DFT results

| Compound | Symmetry | Theory | Volume at 300 K with vibrations by r2SCAN [Å³ per atom] |
|---|---|---|---|
| NaV3O6 | P63/m | r²SCAN, at 300 K with vibrations | 10.68 |